Simulation summary

pyrite-type SiN2, As-on-N substitution (AsN), 1 in 16 / hybrid DFT (HSE06) / cell parameter a: 4.545 Å / avg. dopant–NN distance: 1.760 Å / volume change per atom: 8.738 %